Relaxed structures from a DFT study of the aqueous half-reaction [Cu(CH5N)(H2O)5]²⁺ + e⁻ ⇌ [Cu(CH5N)(H2O)3]⁺ + 2 H2O; ligand, in any protonation state: methylamine

They can include metastable forms and fragments. Learned potentials proposed many of the starting structures.

A dissolved species (1 C, 1 Cu, 15 H, 1 N and 5 O atoms, charge +2, doublet), relaxed in B3LYP-D4 in a continuum of water:
23
pbc="F F F"
Cu 0.292 -0.423 -0.063
C -1.226 2.041 0.623
N -1.17 0.581 0.83
H -1.352 2.254 -0.447
H -0.289 2.496 0.971
H -2.068 2.481 1.178
H -1.091 0.375 1.83
H -2.049 0.153 0.524
O -0.867 -0.816 -1.788
O 1.644 -0.076 1.519
O 1.272 1.35 -1.16
O -0.454 -2.33 0.996
O 1.725 -1.604 -0.884
H 0.665 1.927 -1.649
H 1.816 0.871 1.655
H -1.641 -1.376 -1.611
H -0.136 -3.13 0.546
H 1.728 -1.595 -1.856
H 1.899 1.03 -1.827
H -1.225 -0.007 -2.189
H -1.417 -2.439 1.04
H 1.317 -0.4 2.375
H 2.627 -1.364 -0.615

A dissolved species (1 C, 1 Cu, 13 H, 1 N and 4 O atoms, charge +2, doublet), relaxed in B3LYP-D4 in a continuum of water:
20
pbc="F F F"
Cu 0.007 0.023 -0.505
C -0.127 -1.524 1.982
N 0.128 -0.162 1.466
H -0.043 -1.545 3.079
H 0.606 -2.218 1.551
H -1.138 -1.838 1.692
H -0.532 0.504 1.88
H 1.061 0.156 1.748
O 0.394 2.214 -0.592
O -0.096 -0.005 -2.527
O -2.037 -0.063 -0.442
O 1.902 -0.726 -0.732
H -0.25 2.746 -0.097
H 1.258 2.471 -0.232
H -0.275 0.872 -2.908
H -0.776 -0.594 -2.896
H -2.472 0.396 -1.181
H -2.471 0.267 0.364
H 2.562 -0.483 -0.06
H 2.298 -0.491 -1.588

A dissolved species (1 C, 1 Cu, 11 H, 1 N and 3 O atoms, charge +2, doublet), relaxed in B3LYP-D4 in a continuum of water:
17
pbc="F F F"
Cu 0.431 0.453 0.16
C -1.645 -1.414 -0.669
N -0.453 -1.316 0.204
H -2.388 -0.67 -0.354
H -1.351 -1.217 -1.708
H -2.086 -2.42 -0.602
H 0.239 -2.024 -0.062
H -0.71 -1.525 1.175
O 1.371 2.212 0.171
O 1.323 0.052 -1.586
O -0.705 1.099 1.677
H 2.173 2.305 -0.371
H 1.596 2.57 1.047
H 1.264 -0.854 -1.934
H 2.262 0.3 -1.646
H -0.472 1.958 2.071
H -0.849 0.492 2.425

A dissolved species (1 C, 1 Cu, 15 H, 1 N and 5 O atoms, charge +2, doublet), relaxed in B3LYP-D4 in a continuum of water:
23
pbc="F F F"
Cu 0.272 0.451 0.01
C -1.246 -2.126 0.126
N -1.207 -0.78 -0.478
H -0.349 -2.685 -0.169
H -2.14 -2.675 -0.209
H -1.267 -2.036 1.219
H -1.192 -0.859 -1.5
H -2.07 -0.274 -0.254
O 1.692 1.802 0.507
O -0.85 1.094 1.874
O 1.491 -0.154 -1.8
O 1.441 -0.924 1.169
O -0.652 2.059 -1.075
H 2.58 1.421 0.604
H 1.779 2.527 -0.135
H -1.36 0.387 2.302
H -0.252 1.42 2.565
H 0.968 -0.42 -2.573
H 2.06 0.563 -2.122
H 0.97 -1.245 1.955
H 1.684 -1.726 0.677
H -1.501 2.335 -0.692
H -0.85 1.845 -2.002

A dissolved species with 12 outer waters (1 C, 1 Cu, 39 H, 1 N and 17 O atoms, charge +2, doublet), relaxed in B3LYP-D4 in a continuum of water:
59
pbc="F F F"
Cu 0.45 0.32 0.724
C -1.048 2.696 1.762
N -0.915 1.234 1.879
H -1.338 2.957 0.735
H -0.088 3.175 1.993
H -1.814 3.08 2.454
H -0.7 0.984 2.846
H -1.813 0.785 1.664
O -0.917 0.141 -0.793
O 1.9 0.485 2.185
O 1.334 2.326 -0.388
O -0.302 -1.766 1.774
O 1.717 -0.827 -0.338
H 0.664 3.026 -0.401
H 2.409 1.331 2.054
H -1.832 0.034 -0.418
H 0.447 -2.38 1.733
H 1.841 -0.768 -1.317
H 1.557 2.179 -1.341
H -0.96 0.913 -1.431
H -1.045 -2.228 1.311
H 1.583 0.492 3.133
H 2.585 -1.028 0.084
O -3.219 -0.305 0.486
H -3.111 -1.287 0.529
H -4.063 -0.147 0.037
O -2.029 -3.807 -1.951
H -1.539 -3.058 -2.376
H -1.427 -4.565 -1.997
O 3.232 2.707 1.498
H 2.607 2.743 0.732
H 3.045 3.502 2.02
O 1.853 -0.815 -3.051
H 2.473 -1.411 -3.495
H 0.945 -1.2 -3.168
O 1.705 1.881 -3.046
H 1.868 0.915 -3.179
H 2.334 2.355 -3.61
O -1.05 1.991 -2.703
H -1.456 1.442 -3.407
H -0.102 2.058 -2.952
O -2.12 0.161 -4.581
H -3.086 0.081 -4.627
H -1.833 0.257 -5.503
O -0.732 -1.606 -2.922
H -0.795 -1.066 -2.098
H -1.252 -1.088 -3.578
O 3.797 -1.337 1.344
H 3.253 -0.7 1.861
H 4.648 -0.892 1.21
O -2.461 -2.913 0.562
H -2.926 -3.595 1.071
H -2.312 -3.295 -0.345
O 1.033 0.499 4.71
H 0.279 -0.146 4.694
H 1.683 0.122 5.322
O -1.065 -1.181 4.329
H -0.812 -1.471 3.417
H -1.084 -1.99 4.862

A dissolved species with 12 outer waters (1 C, 1 Cu, 37 H, 1 N and 16 O atoms, charge +2, doublet), relaxed in B3LYP-D4 in a continuum of water:
56
pbc="F F F"
Cu -0.009 -1.125 0.182
C -0.45 -2.589 2.696
N -0.164 -1.237 2.179
H -0.506 -2.588 3.796
H 0.343 -3.279 2.379
H -1.409 -2.939 2.291
H -0.899 -0.592 2.484
H 0.72 -0.889 2.567
O 0.333 1.126 0.091
O 0.171 -1.292 -1.833
O -2.037 -1.001 0.019
O 1.853 -1.904 0.372
H -0.325 1.652 0.605
H 1.235 1.401 0.399
H -0.046 -0.431 -2.269
H -0.412 -2.001 -2.239
H -2.345 -0.45 -0.751
H -2.44 -0.581 0.831
H 2.343 -1.456 1.116
H 2.398 -1.786 -0.442
O -1.306 -3.263 -2.801
H -1.894 -3.004 -3.527
H -1.905 -3.471 -2.04
O 2.865 -0.49 2.391
H 3.737 -0.699 2.758
H 2.973 0.363 1.894
O -0.287 1.273 -2.511
H 0.04 1.435 -1.587
H 0.214 1.848 -3.107
O 3.587 4.218 1.647
H 3.522 4.317 2.61
H 3.007 4.911 1.293
O 4.077 1.031 -1.557
H 3.663 0.178 -1.83
H 3.873 1.652 -2.273
O -2.833 0.218 2.251
H -3.773 0.308 2.467
H -2.508 1.13 2.042
O -1.69 2.501 1.35
H -2.324 2.783 0.637
H -1.52 3.288 1.889
O 2.873 1.685 0.805
H 3.125 2.593 1.096
H 3.355 1.508 -0.042
O -2.846 0.633 -1.962
H -1.984 0.909 -2.357
H -3.382 0.282 -2.689
O -3.497 2.95 -0.608
H -3.333 3.698 -1.203
H -3.344 2.145 -1.158
O -2.726 -3.627 -0.503
H -2.591 -2.691 -0.229
H -3.686 -3.74 -0.567
O 2.908 -1.409 -2.095
H 1.944 -1.419 -2.293
H 3.313 -2.083 -2.661

A dissolved species (1 C, 1 Cu, 11 H, 1 N and 3 O atoms, charge +1, singlet), relaxed in B3LYP-D4 in a continuum of water:
17
pbc="F F F"
Cu -0.651 0.605 0.145
C 2.201 -0.057 0.124
N 1.251 1.015 0.495
H 3.242 0.221 0.354
H 1.949 -0.976 0.671
H 2.12 -0.263 -0.953
H 1.507 1.876 0.004
H 1.363 1.234 1.488
O -1.107 -1.487 1.187
O -0.717 -0.609 -1.893
O -2.641 1.011 -0.027
H 0.184 -0.721 -2.234
H -0.504 -1.633 1.932
H -2.953 1.789 0.462
H -0.87 -2.179 0.549
H -3.201 0.279 0.279
H -1.175 -0.106 -2.584

A dissolved species (1 C, 1 Cu, 9 H, 1 N and 2 O atoms, charge +1, singlet), relaxed in B3LYP-D4 in a continuum of water:
14
pbc="F F F"
Cu -0.785 0.59 -0.357
C 1.044 -0.555 1.617
N -0.136 0.327 1.46
H 0.809 -1.554 1.226
H 1.34 -0.644 2.674
H 1.886 -0.146 1.042
H -0.907 -0.037 2.029
H 0.074 1.245 1.862
O 0.645 -0.601 -1.813
O -1.772 1.203 -1.953
H 0.667 -1.533 -1.541
H 1.556 -0.295 -1.681
H -1.704 0.606 -2.718
H -2.718 1.393 -1.847

A dissolved species with 12 outer waters (1 C, 1 Cu, 35 H, 1 N and 15 O atoms, charge +1, singlet), relaxed in B3LYP-D4 in a continuum of water:
53
pbc="F F F"
Cu 1.244 -0.702 -0.263
C 3.986 0.263 -0.428
N 2.571 0.696 -0.453
H 4.669 1.117 -0.566
H 4.21 -0.216 0.535
H 4.168 -0.465 -1.229
H 2.396 1.205 -1.328
H 2.42 1.366 0.311
O -0.057 -2.005 0.365
O 1.022 -1.556 -2.63
O -1.743 1.553 -1.123
H 1.882 -1.38 -3.076
H 0.142 -2.299 1.302
H -1.26 2.078 -0.447
H -0.084 -2.802 -0.232
H -2.057 0.759 -0.628
H 0.444 -0.807 -2.906
O 0.456 0.147 3.59
H 1.069 0.768 3.138
H -0.437 0.436 3.284
O -1.941 1.014 2.542
H -2.237 0.391 1.834
H -2.733 1.232 3.086
O 1.893 2.099 2.145
H 1.056 2.481 1.781
H 2.299 2.812 2.66
O -4.097 1.71 4.134
H -4.915 1.863 3.635
H -4.329 1.017 4.772
O 2.181 1.726 -3.317
H 1.224 1.48 -3.37
H 2.281 2.524 -3.857
O 3.36 -0.692 -3.857
H 3.37 -0.86 -4.811
H 3.03 0.234 -3.762
O -0.541 2.822 1.1
H -1.114 2.262 1.689
H -0.839 3.734 1.237
O 0.046 -3.84 -1.579
H 0.383 -3.087 -2.128
H -0.805 -4.087 -1.972
O -0.366 0.745 -3.261
H -0.887 1.066 -2.47
H -0.961 0.817 -4.022
O -4.694 -2.187 0.092
H -4.701 -2.95 0.693
H -4.758 -2.578 -0.794
O 0.582 -2.46 2.885
H 0.562 -1.51 3.183
H -0.075 -2.915 3.433
O -2.442 -0.618 0.413
H -3.227 -1.202 0.292
H -1.647 -1.199 0.379

A dissolved species with 12 outer waters (1 C, 1 Cu, 33 H, 1 N and 14 O atoms, charge +1, singlet), relaxed in B3LYP-D4 in a continuum of water:
50
pbc="F F F"
Cu -0.001 -1.073 -1.677
C -1.798 -3.077 -2.938
N -1.729 -1.909 -2.034
H -1.156 -3.88 -2.549
H -2.828 -3.46 -3.029
H -1.435 -2.798 -3.936
H -2.362 -1.181 -2.377
H -2.096 -2.173 -1.109
O -0.625 0.531 -0.15
O 1.908 -0.696 -1.561
H 2.168 0.184 -1.154
H -1.594 0.519 0.033
H 2.456 -0.835 -2.376
H -0.362 1.476 -0.274
O -0.331 4.854 -2.234
H -1.024 4.518 -2.824
H 0.424 5.023 -2.82
O 0.108 -0.027 2.405
H -0.094 0.174 1.452
H 0.033 -1.007 2.448
O -3.207 0.168 0.73
H -2.999 -0.787 0.857
H -2.996 0.589 1.59
O 3.349 -1.181 -3.788
H 3.188 -0.535 -4.495
H 4.307 -1.146 -3.64
O 2.797 0.207 2.112
H 3.284 0.474 2.906
H 1.838 0.189 2.364
O -2.102 1.433 3.013
H -1.306 0.843 2.972
H -2.429 1.382 3.923
O -2.42 -2.495 0.847
H -1.526 -2.64 1.24
H -2.988 -3.176 1.235
O 2.616 1.538 -0.324
H 1.837 2.136 -0.253
H 2.745 1.172 0.581
O 2.479 -2.236 0.74
H 2.745 -1.474 1.299
H 2.306 -1.82 -0.132
O 0.307 3.074 -0.208
H -0.112 3.406 0.623
H 0.071 3.709 -0.923
O 0.097 -2.769 1.951
H 0.239 -3.471 2.604
H 0.961 -2.664 1.469
O -0.972 3.802 2.115
H -0.38 4.12 2.813
H -1.392 2.99 2.488
